Simulation summary

formula & space group & case & functional & near-Fermi-level density of states (DOS, window half-width ≈ 0.4 eV) [states/eV per atom] \\
\hline
ordered TiTa$_{0.5}$Nb$_{0.5}$Co$_{2}$Al$_{2}$ & Cm & (001) plane strained biaxially by -1.5% & optB88-vdW & 0.632 \\
Tl$_{4}$Rh$_{6}$NbTi & Cmmm & - & HSE06 hybrid DFT & 0.387 \\